triclinic V$_{9}$Se$_{8}$ (space group #1) was studied in DFT-r2SCAN, where its B/G ratio equals 1.42, its longitudinal sound velocity v$_{L}$ equals 4.48 km s⁻¹, its transverse wave speed c$_{T}$ equals 2.70 km s⁻¹, its mean sound speed equals 2.98 km s⁻¹, its Debye temperature equals 334 K and its minimum lattice thermal conductivity equals 0.78 W m⁻¹ K⁻¹.
Within DFT-r2SCAN, trigonal Ac$_{2}$AsH$_{2}$I (space group #164) is found to have a B/G ratio of 1.39, a longitudinal sound velocity v$_{L}$ of 3.63 km s⁻¹, a transverse wave speed c$_{T}$ of 2.20 km s⁻¹, a mean sound speed of 2.43 km s⁻¹, a Debye temperature of 248 K and a minimum lattice thermal conductivity of 0.53 W m⁻¹ K⁻¹.
Within r2SCAN+rVV10, tetragonal PrAuSb$_{2}$ (space group #129) (remark: metallic, and in good metals electrons carry most of the heat) is found to have a B/G ratio of 2.31, a longitudinal sound velocity v$_{L}$ of 3.59 km s⁻¹, a transverse wave speed c$_{T}$ of 1.88 km s⁻¹, a mean sound speed of 2.10 km s⁻¹, a Debye temperature of 213 K and a minimum lattice thermal conductivity of 0.47 W m⁻¹ K⁻¹.
rhombohedral platinum ditelluride (space group #166) was studied in r2SCAN+rVV10 (remark: metallic, and in good metals electrons carry most of the heat), where its B/G ratio equals 2.10, its longitudinal sound velocity v$_{L}$ equals 2.68 km s⁻¹, its transverse wave speed c$_{T}$ equals 1.44 km s⁻¹, its mean sound speed equals 1.61 km s⁻¹, its Debye temperature equals 160 K and its minimum lattice thermal conductivity equals 0.34 W m⁻¹ K⁻¹.
Within r2SCAN+rVV10, anti-ReO3-type sodium nitride (remark: metallic, and in good metals electrons carry most of the heat) is found to have a B/G ratio of 1.88, a longitudinal sound velocity v$_{L}$ of 5.56 km s⁻¹, a transverse wave speed c$_{T}$ of 3.10 km s⁻¹, a mean sound speed of 3.45 km s⁻¹, a Debye temperature of 347 K and a minimum lattice thermal conductivity of 0.75 W m⁻¹ K⁻¹.
Within r2SCAN+U, orthorhombic perovskite ScVO$_{3}$ is found to have a B/G ratio of 2.46, a longitudinal sound velocity v$_{L}$ of 8.21 km s⁻¹, a transverse wave speed c$_{T}$ of 4.22 km s⁻¹, a mean sound speed of 4.72 km s⁻¹, a Debye temperature of 646 K and a minimum lattice thermal conductivity of 2.0 W m⁻¹ K⁻¹.
V3Se4 (space group C2/m) was studied in DFT-r2SCAN, where its B/G ratio equals 1.38, its longitudinal sound velocity v$_{L}$ equals 4.96 km s⁻¹, its transverse wave speed c$_{T}$ equals 3.01 km s⁻¹, its mean sound speed equals 3.33 km s⁻¹, its Debye temperature equals 369 K and its minimum lattice thermal conductivity equals 0.85 W m⁻¹ K⁻¹.
triclinic Na$_{2}$Ni(SeO$_{4}$)$_{2}$·2H$_{2}$O (space group #2) was studied in r2SCAN+U, where its B/G ratio equals 1.90, its longitudinal sound velocity v$_{L}$ equals 4.92 km s⁻¹, its transverse wave speed c$_{T}$ equals 2.74 km s⁻¹, its mean sound speed equals 3.05 km s⁻¹, its Debye temperature equals 412 K and its minimum lattice thermal conductivity equals 1.2 W m⁻¹ K⁻¹.
Within DFT-r2SCAN, monoclinic Sc$_{6}$AsSe$_{5}$ (space group #12) (remark: metallic, and in good metals electrons carry most of the heat) is found to have a B/G ratio of 1.77, a longitudinal sound velocity v$_{L}$ of 5.44 km s⁻¹, a transverse wave speed c$_{T}$ of 3.09 km s⁻¹, a mean sound speed of 3.43 km s⁻¹, a Debye temperature of 374 K and a minimum lattice thermal conductivity of 0.86 W m⁻¹ K⁻¹.
Within DFT-r2SCAN, hexagonal CaSn$_{5}$ (space group #191) (remark: metallic, and in good metals electrons carry most of the heat) is found to have a B/G ratio of 4.64, a longitudinal sound velocity v$_{L}$ of 3.11 km s⁻¹, a transverse wave speed c$_{T}$ of 1.27 km s⁻¹, a mean sound speed of 1.44 km s⁻¹, a Debye temperature of 142 K and a minimum lattice thermal conductivity of 0.35 W m⁻¹ K⁻¹.
Within DFT-r2SCAN, Sr2Pd3As3 (space group Immm) (remark: metallic, and in good metals electrons carry most of the heat) is found to have a B/G ratio of 2.26, a longitudinal sound velocity v$_{L}$ of 4.35 km s⁻¹, a transverse wave speed c$_{T}$ of 2.30 km s⁻¹, a mean sound speed of 2.57 km s⁻¹, a Debye temperature of 276 K and a minimum lattice thermal conductivity of 0.65 W m⁻¹ K⁻¹.
hexagonal Sc$_{6}$PtAs$_{2}$ (space group #189) was studied in DFT-r2SCAN (remark: metallic, and in good metals electrons carry most of the heat), where its B/G ratio equals 1.90, its longitudinal sound velocity v$_{L}$ equals 5.28 km s⁻¹, its transverse wave speed c$_{T}$ equals 2.94 km s⁻¹, its mean sound speed equals 3.27 km s⁻¹, its Debye temperature equals 356 K and its minimum lattice thermal conductivity equals 0.83 W m⁻¹ K⁻¹.
NiRhGe2 (space group Pmc21) was studied in DFT-r2SCAN (remark: metallic, and in good metals electrons carry most of the heat), where its B/G ratio equals 2.33, its longitudinal sound velocity v$_{L}$ equals 5.33 km s⁻¹, its transverse wave speed c$_{T}$ equals 2.79 km s⁻¹, its mean sound speed equals 3.12 km s⁻¹, its Debye temperature equals 383 K and its minimum lattice thermal conductivity equals 1.0 W m⁻¹ K⁻¹.
monoclinic MgMnO(PO$_{4}$) (space group #9) was studied in r2SCAN+U, where its B/G ratio equals 2.28, its longitudinal sound velocity v$_{L}$ equals 7.18 km s⁻¹, its transverse wave speed c$_{T}$ equals 3.77 km s⁻¹, its mean sound speed equals 4.22 km s⁻¹, its Debye temperature equals 567 K and its minimum lattice thermal conductivity equals 1.7 W m⁻¹ K⁻¹.
Within DFT-r2SCAN, hexagonal TiCrNi$_{6}$ (space group #187) (remark: metallic, and in good metals electrons carry most of the heat) is found to have a B/G ratio of 2.35, a longitudinal sound velocity v$_{L}$ of 6.18 km s⁻¹, a transverse wave speed c$_{T}$ of 3.22 km s⁻¹, a mean sound speed of 3.60 km s⁻¹, a Debye temperature of 480 K and a minimum lattice thermal conductivity of 1.4 W m⁻¹ K⁻¹.
monoclinic La$_{2}$RhCuAu (space group #11) was studied in DFT-r2SCAN (remark: metallic, and in good metals electrons carry most of the heat), where its B/G ratio equals 4.87, its longitudinal sound velocity v$_{L}$ equals 3.06 km s⁻¹, its transverse wave speed c$_{T}$ equals 1.23 km s⁻¹, its mean sound speed equals 1.39 km s⁻¹, its Debye temperature equals 145 K and its minimum lattice thermal conductivity equals 0.38 W m⁻¹ K⁻¹.